NdPdP (P63/mmc), temperature: 1200 by PET-OMat, by classical dynamics -> mean linear thermal expansion from 300 K to 1200 K in dynamics under a universal potential 14.0 10⁻⁶/K